Simulation summary

Within HSE06 on r2SCAN geometries, a Ga atom (bonded to 4 O; 2.81 Å from the defect) at interstitial H (charge -1; as a hydroxyl; nearest metals In at 2.6 Å, In at 2.7 Å, Ga at 2.8 Å, In at 2.8 Å and In at 3.0 Å) in amorphous InGaZnO4 (cooled at 270 K/ps) (remark: such values missed their lab check; a learned potential made the glass; metals trap two of the electrons, and in HSE06 such forms are almost never as stable as charge +1; includes a lasting rearrangement of the glass) is found to have a quadrupole coupling C_Q of ⁷¹Ga of 18.4 MHz.